{"formula": "NbW5Mo4", "sg": "P4/mmm", "case": "(110) slab, thickness t = 6.7 Å", "xc": "HISS", "calculated Eg [eV]": 0.00}
{"formula": "Ti3VGeSi7", "sg": "P2", "case": "neutral Ti vacancy (next to 2 Ge, 8 Si and 4 Ti), 36-atom supercell, elemental reference states", "xc": "MACE-MPA-0 (machine-learned potential)", "E_form [eV]": 3.24}